formula, symmetry, system, theory, remark, result, measured
Ca2Mn2NiAs3, P63/mmc, "double counting: fixed, kelvin: 600", "PBEsol+DMFT at 600 K with a fixed double counting, paramagnetic", -, "energy gap from paramagnetic DMFT 0.0 eV; DMFT long-time local moment along one axis in the paramagnetic state, maximum over sites 3.8 μ_B; maximum DMFT instantaneous local moment √⟨m_z²⟩ 3.88 μ_B", -
Cr2InTlO8, "C2/m, No. 12", -, r2SCAN meta-GGA, -, calculated lowest direct bandgap 2.66 eV, -
VAlO3, "R-3, No. 148", -, r²SCAN+U, -, heat of formation -2.93 eV/atom, -
α-MoCl3, -, -, r²SCAN+rVV10, -, calculated lowest direct bandgap 2.47 eV, -
YB4, P4/mbm, -, r2SCAN meta-GGA, -, calculated electronic band gap 0.00 eV, "band gap 0 eV (tetragonal, a metal, no gap)"
Fe4Ni3Li4O11, "I4mm, No. 107", -, r²SCAN+U, -, calculated density 5.16 g/cc; energy relative to competing phases 82 meV per atom; DOS(E_F) 0.10 per eV per atom, -
Y2Tl3Br9, "P-3m1, No. 164", -, r²SCAN+rVV10, -, calculated density 5.25 g/cc; energy relative to competing phases 79 meV per atom; cohesive energy E_c 3.66 eV/atom, -
tetragonal ThAs2, -, -, DFT (PBE), -, calculated density 8.72 g/cc; energy relative to competing phases 8 meV per atom; cohesive energy E_c 5.12 eV/atom; DOS(E_F) 0.35 per eV per atom, -
Zr2PdNaF11, "C2/m, No. 12", -, r2SCAN meta-GGA, -, net spin moment 0.00 Bohr magnetons per atom, -
BeOsSi, "P4/nmm, No. 129", -, r2SCAN meta-GGA, -, K_0 235 GPa, -
TiMnCoGe, P42/mmc, -, r2SCAN meta-GGA, -, average volume per atom 12.9 A^3/atom, -
orthorhombic perovskite CoTbO3, -, -, DFT (PBE), -, K_0 197 GPa, -
MnO(SeO4), C2/c, -, a study of an altermagnet's splitting in HSE06 (with r²SCAN+U's k-mesh correction), from a coarse k-mesh, average altermagnetic spin splitting (HSE06) 0.057 eV, -
Na2ZnSnS4, I-4, compare: mixture, LDA against the same mixture, -, energy above the competing phase assemblage in the local-density approximation 59 meV per atom, -
Rh2Ba3O7, "I4/mmm, No. 139", -, r2SCAN meta-GGA, -, average volume per atom 14.3 A^3/atom, -
AuTlSe3, "C2/c, No. 15", -, r²SCAN+rVV10, -, average volume per atom 27.1 A^3/atom, -